{"formula": "free-standing (001) slab of polar orthorhombic (Pca21) Hf0.5Zr0.5O2 with 8 cation layers", "case": "polar axis: c, cation order: alternating Hf/Zr planes, substitution: 2 F for one O, substitutions per face: 2 per 26 Å² cell, face labels: by as-cut polarization", "xc": "one-shot HSE06 on r²SCAN+rVV10 orbitals and geometries", "remark": "not checked against measurements", "energy of the crystal that it was cut from relative to the bulk monoclinic (P21/c) phase [meV per cation]": 66.7}
{"formula": "a free-standing (100) film of 2 cation layers cut from polar orthorhombic (Pca21) HfO2", "case": "polar axis c, in-plane lattice relaxed, with areas as cut, bare", "xc": "LDA on r²SCAN+rVV10 geometries", "remark": "not checked against measurements", "energy of the crystal that it was cut from relative to the bulk monoclinic (P21/c) phase [meV per cation]": 48.6}
{"formula": "free-standing (101) slab of polar orthorhombic (Pca21) ZrO2 with 8 cation layers", "case": "polar axis c, with 1 × (O²⁻ added on the positive face and O²⁻ taken off on the negative face) per 37 Å² cell", "xc": "r²SCAN+rVV10", "remark": "not checked against measurements", "energy of the crystal that it was cut from relative to the bulk monoclinic (P21/c) phase [meV per cation]": 34.8, "vacuum level at the polarization's positive face minus that at its negative face [eV]": 1.21, "change in ionisation energy from the bare film (from the bulk band edge, mean of both faces) [eV]": -0.64}